Relaxed structures from a DFT study of SiMe3Cl adsorbed on bare GaSb(110)

They can include metastable forms and reference structures, such as a clean host or a free molecule. Learned potentials proposed many of the starting structures, and made any amorphous part.

A slab (C3ClGa30H9Sb30Si), relaxed in r2SCAN+rVV10 with the first 24 atoms held:
74
Lattice="12.9496 0 0 0 12.209 0 0 0 30" pbc="T T F"
Sb 2.157 4.775 5.002
Sb 6.475 4.777 5
Sb 10.793 4.775 5.002
Sb 2.159 10.876 5
Sb 6.475 10.875 5.001
Sb 10.791 10.876 5
Ga 0 3.484 5.759
Ga 4.317 3.487 5.758
Ga 8.633 3.487 5.758
Ga 0 9.585 5.756
Ga 4.316 9.586 5.758
Ga 8.633 9.586 5.758
Sb 0 1.48 7.437
Sb 4.318 1.482 7.436
Sb 8.632 1.482 7.436
Ga 2.156 6.043 7.356
Ga 6.475 6.041 7.355
Ga 10.794 6.043 7.356
Sb 0 7.59 7.443
Sb 4.316 7.584 7.438
Sb 8.634 7.584 7.438
Ga 2.16 12.147 7.351
Ga 6.475 12.145 7.352
Ga 10.789 12.147 7.351
Ga 4.319 3.039 9.585
Ga 8.633 3.04 9.584
Ga 12.947 3.044 9.58
Sb 2.159 4.582 9.594
Sb 6.474 4.584 9.593
Sb 10.789 4.585 9.59
Ga 0.004 9.139 9.595
Ga 4.321 9.135 9.585
Ga 8.63 9.133 9.591
Sb 2.163 10.679 9.58
Sb 6.476 10.681 9.588
Sb 10.79 10.674 9.583
Sb 4.327 1.474 11.725
Sb 8.636 1.473 11.722
Sb 12.947 1.474 11.714
Sb 0.005 7.585 11.75
Sb 4.316 7.608 11.739
Ga 2.173 6.05 11.83
Ga 6.462 6.05 11.831
Ga 10.79 6.049 11.825
Sb 8.627 7.588 11.751
Ga 6.483 12.136 11.828
Ga 10.791 12.143 11.807
Ga 2.16 12.156 11.798
Ga 4.332 3.467 13.411
Ga 8.646 3.467 13.403
Ga 12.947 3.461 13.398
Ga 8.617 9.593 13.432
Ga 12.938 9.601 13.413
Ga 4.301 9.51 13.554
Sb 2.141 10.913 14.142
Sb 2.158 4.733 14.163
Sb 6.492 4.749 14.173
Sb 10.8 4.759 14.17
Sb 6.466 10.89 14.179
Sb 10.781 10.886 14.17
Cl 4.4 7.736 15.593
H 1.167 8.827 16.276
H 1.244 7.059 16.399
C 1.468 7.995 16.915
H 3.535 10.546 17.213
Si 3.264 8.101 17.358
H 0.864 8.037 17.826
C 3.775 9.78 17.952
H 3.54 5.756 18.055
H 4.848 9.82 18.15
C 3.786 6.727 18.49
H 4.86 6.753 18.68
H 3.247 10.028 18.877
H 3.267 6.81 19.448

A slab (C3ClGa30H9Sb30Si), relaxed in r2SCAN+rVV10 with the first 24 atoms held:
74
Lattice="12.9496 0 0 0 12.209 0 0 0 30" pbc="T T F"
Sb 2.157 4.775 5.002
Sb 6.475 4.777 5
Sb 10.793 4.775 5.002
Sb 2.159 10.876 5
Sb 6.475 10.875 5.001
Sb 10.791 10.876 5
Ga 0 3.484 5.759
Ga 4.317 3.487 5.758
Ga 8.633 3.487 5.758
Ga 0 9.585 5.756
Ga 4.316 9.586 5.758
Ga 8.633 9.586 5.758
Sb 0 1.48 7.437
Sb 4.318 1.482 7.436
Sb 8.632 1.482 7.436
Ga 2.156 6.043 7.356
Ga 6.475 6.041 7.355
Ga 10.794 6.043 7.356
Sb 0 7.59 7.443
Sb 4.316 7.584 7.438
Sb 8.634 7.584 7.438
Ga 2.16 12.147 7.351
Ga 6.475 12.145 7.352
Ga 10.789 12.147 7.351
Ga 0.004 3.029 9.59
Ga 4.321 3.031 9.585
Ga 8.631 3.03 9.591
Sb 2.162 4.572 9.581
Sb 6.476 4.576 9.59
Sb 10.793 4.569 9.586
Ga 4.32 9.145 9.583
Ga 8.633 9.145 9.584
Ga 12.946 9.156 9.584
Sb 2.162 10.69 9.593
Sb 6.475 10.69 9.591
Sb 10.787 10.694 9.59
Sb 4.318 1.505 11.74
Sb -0.001 7.581 11.713
Sb 4.329 7.58 11.723
Sb 8.637 7.578 11.724
Sb 0.008 1.482 11.75
Sb 8.629 1.487 11.752
Ga 6.484 6.031 11.83
Ga 10.794 6.04 11.81
Ga 2.162 6.053 11.796
Ga 2.176 12.156 11.83
Ga 6.465 12.155 11.829
Ga 10.792 12.158 11.826
Ga 8.62 3.492 13.434
Ga 12.941 3.499 13.412
Ga 4.334 9.572 13.41
Ga 8.65 9.574 13.402
Ga 12.947 9.568 13.398
Ga 4.302 3.411 13.554
Sb 2.143 4.814 14.14
Sb 6.468 4.788 14.184
Sb 10.785 4.785 14.174
Sb 2.16 10.838 14.164
Sb 6.495 10.854 14.17
Sb 10.802 10.868 14.17
Cl 4.387 1.639 15.604
H 1.214 1.043 16.311
H 1.147 2.817 16.327
C 1.442 1.935 16.898
H 3.568 4.434 17.244
Si 3.237 1.996 17.359
H 0.835 1.908 17.808
C 3.773 3.656 17.982
H 3.447 11.846 18.031
H 4.841 3.671 18.206
C 3.715 0.596 18.478
H 4.787 0.592 18.68
H 3.228 3.909 18.896
H 3.189 0.684 19.432

A slab (C3ClGa30H9Sb30Si), relaxed in r2SCAN+rVV10 with the first 24 atoms held:
74
Lattice="12.9496 0 0 0 12.209 0 0 0 30" pbc="T T F"
Sb 2.157 4.775 5.002
Sb 6.475 4.777 5
Sb 10.793 4.775 5.002
Sb 2.159 10.876 5
Sb 6.475 10.875 5.001
Sb 10.791 10.876 5
Ga 0 3.484 5.759
Ga 4.317 3.487 5.758
Ga 8.633 3.487 5.758
Ga 0 9.585 5.756
Ga 4.316 9.586 5.758
Ga 8.633 9.586 5.758
Sb 0 1.48 7.437
Sb 4.318 1.482 7.436
Sb 8.632 1.482 7.436
Ga 2.156 6.043 7.356
Ga 6.475 6.041 7.355
Ga 10.794 6.043 7.356
Sb 0 7.59 7.443
Sb 4.316 7.584 7.438
Sb 8.634 7.584 7.438
Ga 2.16 12.147 7.351
Ga 6.475 12.145 7.352
Ga 10.789 12.147 7.351
Ga 0.003 3.028 9.591
Ga 4.32 3.029 9.588
Ga 8.63 3.028 9.591
Sb 2.161 4.571 9.58
Sb 6.476 4.575 9.589
Sb 10.791 4.567 9.585
Ga 4.32 9.146 9.583
Ga 8.631 9.144 9.585
Ga 12.944 9.156 9.583
Sb 2.16 10.69 9.592
Sb 6.474 10.691 9.592
Sb 10.785 10.694 9.589
Sb 4.314 1.504 11.744
Sb 4.327 7.578 11.721
Sb 8.633 7.577 11.725
Sb 12.943 7.579 11.71
Sb 0.005 1.48 11.751
Sb 8.626 1.484 11.752
Ga 6.481 6.028 11.83
Ga 10.789 6.037 11.808
Ga 2.158 6.056 11.791
Ga 2.173 12.153 11.831
Ga 6.461 12.155 11.831
Ga 10.789 12.155 11.826
Ga 8.615 3.488 13.434
Ga 12.939 3.5 13.409
Ga 4.333 9.568 13.409
Ga 8.644 9.573 13.405
Ga 12.945 9.563 13.398
Ga 4.295 3.411 13.556
Sb 2.139 4.819 14.134
Sb 6.464 4.785 14.184
Sb 10.78 4.781 14.171
Sb 2.158 10.83 14.161
Sb 6.488 10.855 14.173
Sb 10.8 10.862 14.17
Cl 4.343 1.655 15.628
H 1.139 1.005 16.179
H 1.047 2.778 16.227
C 1.33 1.888 16.793
Si 3.102 1.963 17.331
H 3.392 4.409 17.286
H 0.685 1.835 17.675
C 3.583 3.617 18.014
H 3.32 11.804 17.961
H 4.641 3.645 18.28
C 3.549 0.547 18.442
H 4.611 0.557 18.693
H 2.998 3.839 18.911
H 2.977 0.603 19.372

A slab (C3ClGa30H9Sb30Si), relaxed in r2SCAN+rVV10 with the first 24 atoms held:
74
Lattice="12.9496 0 0 0 12.209 0 0 0 30" pbc="T T F"
Sb 2.157 4.775 5.002
Sb 6.475 4.777 5
Sb 10.793 4.775 5.002
Sb 2.159 10.876 5
Sb 6.475 10.875 5.001
Sb 10.791 10.876 5
Ga 0 3.484 5.759
Ga 4.317 3.487 5.758
Ga 8.633 3.487 5.758
Ga 0 9.585 5.756
Ga 4.316 9.586 5.758
Ga 8.633 9.586 5.758
Sb 0 1.48 7.437
Sb 4.318 1.482 7.436
Sb 8.632 1.482 7.436
Ga 2.156 6.043 7.356
Ga 6.475 6.041 7.355
Ga 10.794 6.043 7.356
Sb 0 7.59 7.443
Sb 4.316 7.584 7.438
Sb 8.634 7.584 7.438
Ga 2.16 12.147 7.351
Ga 6.475 12.145 7.352
Ga 10.789 12.147 7.351
Ga 4.322 3.046 9.579
Ga 8.636 3.039 9.586
Ga 12.946 3.04 9.583
Sb 2.158 4.582 9.593
Sb 6.48 4.586 9.59
Sb 10.792 4.586 9.594
Ga 4.313 9.134 9.591
Ga 8.637 9.132 9.59
Ga 12.946 9.139 9.592
Sb 2.157 10.679 9.579
Sb 6.476 10.671 9.583
Sb 10.789 10.682 9.588
Sb 4.323 1.473 11.709
Sb 8.633 1.473 11.727
Sb 12.937 1.472 11.721
Sb 0.004 7.609 11.746
Ga 2.144 6.047 11.831
Ga 6.477 6.05 11.826
Ga 10.806 6.051 11.832
Sb 4.311 7.585 11.751
Sb 8.64 7.588 11.751
Ga 6.478 12.141 11.808
Ga 10.784 12.131 11.831
Ga 2.158 12.161 11.792
Ga 4.323 3.457 13.396
Ga 8.623 3.47 13.406
Ga 12.931 3.462 13.408
Ga 4.326 9.605 13.41
Ga 8.652 9.591 13.434
Ga 0.025 9.516 13.556
Sb 2.178 10.927 14.136
Sb 2.159 4.721 14.158
Sb 6.466 4.758 14.171
Sb 10.779 4.753 14.175
Sb 6.487 10.884 14.171
Sb 10.803 10.885 14.185
Cl 12.946 7.764 15.636
H 3.235 7.179 15.962
H 3.33 8.933 16.239
C 3.066 7.975 16.691
Si 1.313 7.974 17.298
H 0.976 10.409 17.428
H 3.739 7.805 17.536
H 1.176 5.565 17.767
C 0.839 9.569 18.113
C 0.938 6.474 18.322
H 12.747 9.557 18.437
H 12.835 6.436 18.605
H 1.468 9.746 18.99
H 1.538 6.481 19.236
